Calculated properties

| Compound | System | Theory | Remark | Result |
|---|---|---|---|---|
| amorphous Si3N4 with 4.3 NH2 and 4.3 NH per nm² | etch step (*N)SiF3 + HF(g) → *NH + SiF4(g) (HF breaking the last Si-N back bond; once the site has reacted with 2 HF), at the Si that starts bonded to F at 1.58, F at 1.58, F at 1.58 and N at 1.67 Å, whose 1.67 Å bond breaks, 1.16 nm² cell | RPBE//r2SCAN+rVV10 | not checked against measurements; one patch of a glass that a learned potential made; one site of one small amorphous model; the surface is metastable, as it has a lower form | adsorption energy before reaction (negative if bound) -0.48 eV |
| clean GaN(10$\bar{1}$0) surface | reaction C3H8(g) → CH(CH3)2* + H* (dissociative adsorption; CH(CH3)2 goes to the Ga atom and H to the N atom) at two top atoms that face each other across a trough (bare Ga and bare N), surface cell area 1.32 nm² | r2SCAN+rVV10 | not checked against measurements | adsorption energy before reaction (negative if bound) -0.51 eV; reaction energy (from the separated reactants to the product) -1.10 eV |
| Si(111), with one OH on each top Si atom | reaction O-H* + Ti(NMe2)4 → O-Ti(NMe2)3* + HNMe2 (first ligand exchange), 1.15 nm² surface cell | HSE06-D3(BJ)//r2SCAN+rVV10 | not checked against measurements | adsorption energy before reaction (negative if bound) -0.78 eV; reaction energy (from the separated reactants to the separated products) -1.34 eV; reaction energy (from the separated reactants to the separated products, at the best site found) -1.48 eV; reaction energy (from the separated reactants to the adsorbed products, before desorption) -1.71 eV; desorption energy of the gaseous product 0.37 eV |
| OH-terminated α-cristobalite SiO$_2$(101) with 4.9 OH nm⁻² as single silanols | reaction Ge-O-H* + Ti(OMe)4 → Ge-O-Ti(OMe)3* + MeOH (next cycle's ligand exchange; following O-H* + GeCl4 → O-GeCl3* + HCl and then O-GeCl3* + H2O → O-GeCl2(OH)* + HCl and then O-GeCl2(OH)* + H2O → O-GeCl(OH)2* + HCl and then O-GeCl(OH)2* + H2O → O-Ge(OH)3* + HCl; the grafted Ge is bonded to one O of the surface), 1.63 nm² surface cell | HSE06-D3(BJ)//r2SCAN+rVV10 | not checked against measurements | adsorption energy before reaction (negative if bound) -1.36 eV; reaction energy (from the separated reactants to the separated products) -0.81 eV; reaction energy (from the separated reactants to the separated products, at the best site found) -0.90 eV; reaction energy (from the separated reactants to the adsorbed products, before desorption) -1.38 eV; desorption energy of the gaseous product 0.56 eV |
| hydroxylated HfO$_2$($\bar{1}$11) of the monoclinic phase, with 2.3 terminal and 2.3 bridging OH groups per nm² | reaction O-H* + InCp → O-In* + CpH (first ligand exchange), 1.31 nm² surface cell | RPBE//r2SCAN+rVV10 | not checked against measurements | adsorption energy before reaction (negative if bound) 0.32 eV; reaction energy (from the separated reactants to the separated products, at the best site found) -0.01 eV |
| (111)-oriented bixbyite In$_2$O$_3$ with a clean surface | ligand transfer O* + MoF6 → O-MoF5* + F*, which hands F to a top In atom (originally bonded to 5 O), surface unit cell of 1.78 nm² | RPBE//r2SCAN+rVV10 | not checked against measurements | adsorption energy before reaction (negative if bound) -0.13 eV |
| RuAl (110) surface, no adsorbates | etch step CH3F(g) → CH (on 2 Al and 2 Ru) + F (on 1 Al) + 2 H (each on 1 Al and 2 Ru) (CH3F breaking its C-F bond), surface unit cell of 1.00 nm² | rev-vdW-DF2//r2SCAN+rVV10 | not checked against measurements; its electronic state is in doubt; r2SCAN+rVV10's magnetism here may be an artefact | adsorption energy before reaction (negative if bound) -0.27 eV; reaction energy (from the separated reactants to the product) -2.52 eV |
| hydroxylated wurtzite ZnO(10-10), with 3.0 terminal OH, 3.0 bridging OH and 3.0 H2O per nm² | etch step *Zn + *OH + HI(g) → *Zn-I + H2O(g) (HI turning OH into H2O), 1.34 nm² supercell | HSE06-D3(BJ)//r2SCAN+rVV10 | not checked against measurements | adsorption energy before reaction (negative if bound) -0.29 eV; reaction energy (from the separated reactants to the separated products) -1.33 eV; reaction energy (from the separated reactants to the adsorbed products, before desorption) -1.34 eV; desorption energy of the gaseous product 0.01 eV |
| otherwise clean InN(11-20) | reaction NH3(g) + C2H5* → NH2* + C2H6(g) (exchange with a surface group; the molecule's H atom bonds to the surface group's C atom, and the rest of the molecule stays on the surface) at a surface In atom, a neighbouring N bears H, 1.40 nm² cell | rev-vdW-DF2//r2SCAN+rVV10 | not checked against measurements | adsorption energy before reaction (negative if bound) -1.49 eV; reaction energy (from the separated reactants to the separated products) 0.11 eV; reaction energy (from the separated reactants to the separated products, at the best site found) -0.42 eV; reaction energy (from the separated reactants to the adsorbed products, before desorption) -0.21 eV; desorption energy of the gaseous product 0.32 eV |
| amorphous HfF4 | ligand transfer F* + HCOOH → HCOO* + HF, which hands HCOO to a top Hf atom (originally bonded to 6 F), 1.39 nm² cell | HSE06-D3(BJ)//r2SCAN+rVV10 | not checked against measurements; one site of one small amorphous model | adsorption energy before reaction (negative if bound) -1.49 eV; reaction energy (from the separated reactants to the separated products) -0.21 eV; reaction energy (from the separated reactants to the adsorbed products, before desorption) -0.52 eV; desorption energy of the gaseous product 0.31 eV; reaction energy (from the separated reactants to the separated products, in the surface's lowest form found) -0.33 eV |
| SnF$_4$ (001) | ligand transfer F* + AlCl(CH3)2 → Cl* + AlF(CH3)2, which hands Cl to a top Sn atom (originally bonded to 6 F), surface unit cell of 1.65 nm² | RPBE//r2SCAN+rVV10 | not checked against measurements | adsorption energy before reaction (negative if bound) -0.97 eV; reaction energy (from the separated reactants to the separated products) -0.42 eV; reaction energy (from the separated reactants to the adsorbed products, before desorption) -0.68 eV; desorption energy of the gaseous product 0.26 eV |
| Si0.5Ge0.5(100)-(2×1), with one H on each dimer atom | etch step (*Ge)2(*GeH)SiH + H2O2(g) → (*Ge)(*GeH)SiH(OH) + *Ge(OH) (H2O2 breaking the Si-Ge back bond), at the Si that starts bonded to H at 1.49, Ge at 2.38, Ge at 2.39 and Ge at 2.45 Å, whose 2.39 Å bond breaks, 1.22 nm² cell | RPBE//r2SCAN+rVV10 | not checked against measurements; one random arrangement of the alloy | adsorption energy before reaction (negative if bound) 0.11 eV; reaction energy (from the separated reactants to the product) -2.81 eV |
| fluorinated monoclinic ZrO2(-111), with 18.0 F per nm² | ligand transfer F* + AlCl(CH3)2 → Cl* + AlF(CH3)2, which hands Cl to a top Zr atom (originally bonded to 5 F and 3 O; already with 2 Cl in place of as many F), 1.33 nm² cell | RPBE//r2SCAN+rVV10 | not checked against measurements; the starting surface has a lower form; the surface is metastable, as it has a lower form | adsorption energy before reaction (negative if bound) 0.00 eV; reaction energy (from the separated reactants to the adsorbed products, before desorption) 0.38 eV |
| clean InAs(001)-β2(2×4) | reaction Al(CH3)3(g) → Al(CH3)2* + CH3* (dissociative adsorption) at the two atoms of one dimer (bare As and bare As), the dimer is a top one, 2.96 nm² cell | HSE06-D3(BJ)//r2SCAN+rVV10 | not checked against measurements | adsorption energy before reaction (negative if bound) -1.16 eV; reaction energy (from the separated reactants to the product) -0.28 eV; reaction energy (from the separated reactants to the product, at the best site found) -0.90 eV |
| hydroxylated α-Al$_2$O$_3$(0001) with 15.3 bridging OH/nm² | reaction O-H* + MnCp2 → O-Mn(C5H5)* + CpH (first ligand exchange), surface cell area 1.37 nm² | HSE06-D3(BJ)//r2SCAN+rVV10 | not checked against measurements | adsorption energy before reaction (negative if bound) -0.63 eV; reaction energy (from the separated reactants to the separated products) 0.09 eV; reaction energy (from the separated reactants to the separated products, at the best site found) -0.96 eV; reaction energy (from the separated reactants to the adsorbed products, before desorption) -0.62 eV; desorption energy of the gaseous product 0.72 eV |
| hydroxylated MgO(111) with 13.1 bridging OH per nm² | etch step *Mg + *OH + HF(g) → *Mg-F + H2O(g) (HF turning OH into H2O), 0.91 nm² supercell | RPBE//r2SCAN+rVV10 | not checked against measurements | adsorption energy before reaction (negative if bound) -0.55 eV; reaction energy (from the separated reactants to the separated products) -1.05 eV; reaction energy (from the separated reactants to the adsorbed products, before desorption) -1.33 eV; desorption energy of the gaseous product 0.28 eV |
| H-covered Ge(001)-2×1 | reaction AsH3(g) + H* → AsH2* + H2(g) (exchange with a surface group; the two bonds swap partners) at a surface Ge atom, 2.56 nm² cell | r2SCAN+rVV10 | not checked against measurements | adsorption energy before reaction (negative if bound) -0.21 eV; reaction energy (from the separated reactants to the separated products) -0.51 eV; reaction energy (from the separated reactants to the adsorbed products, before desorption) -0.53 eV; desorption energy of the gaseous product 0.02 eV |
| TiN(111) where the next N layer is entirely NH | reaction N-H* + SiH2Cl2 → N-SiH2Cl* + HCl (first ligand exchange), surface cell area 0.93 nm² | RPBE//r2SCAN+rVV10 | not checked against measurements | adsorption energy before reaction (negative if bound) 0.20 eV; reaction energy (from the separated reactants to the separated products) 0.20 eV; reaction energy (from the separated reactants to the adsorbed products, before desorption) 0.29 eV; desorption energy of the gaseous product -0.09 eV |
| F-terminated β-Ga$_2$O$_3$(010) (11.6 F/nm²) | ligand transfer F* + CH3OH → OCH3* + HF, which hands OCH3 to a top Ga atom (originally bonded to 3 F and 2 O), surface unit cell of 1.37 nm² | ωB97M-V//r2SCAN+rVV10 | not checked against measurements; the surface is metastable, as it has a lower form | adsorption energy before reaction (negative if bound) -1.76 eV; reaction energy (from the separated reactants to the separated products) -0.21 eV; reaction energy (from the separated reactants to the adsorbed products, before desorption) -1.35 eV; desorption energy of the gaseous product 1.14 eV |
| unmodified (001) face of monoclinic-phase WO$_3$ | etch step CHF3(g) → CHF2 (on 1 O) + F (on 1 W) (CHF3 breaking its C-F bond), surface unit cell of 1.08 nm² | RPBE//r2SCAN+rVV10 | not checked against measurements | adsorption energy before reaction (negative if bound) 0.22 eV; reaction energy (from the separated reactants to the product) 0.53 eV; energy of the same dissociation (from the separated reactants to its lowest product found, which may be bonded otherwise than in the equation) 0.75 eV |
| ZnF2(110) | ligand transfer F* + SiCl(CH3)3 → Cl* + SiF(CH3)3, which hands Cl to a top Zn atom (originally bonded to 5 F), 1.65 nm² cell | HSE06-D3(BJ)//r2SCAN+rVV10 | not checked against measurements | adsorption energy before reaction (negative if bound) -1.03 eV; reaction energy (from the separated reactants to the separated products) -0.50 eV; reaction energy (from the separated reactants to the adsorbed products, before desorption) -1.14 eV; desorption energy of the gaseous product 0.64 eV; reaction energy (from the separated reactants to the separated products, in the surface's lowest form found) -0.60 eV |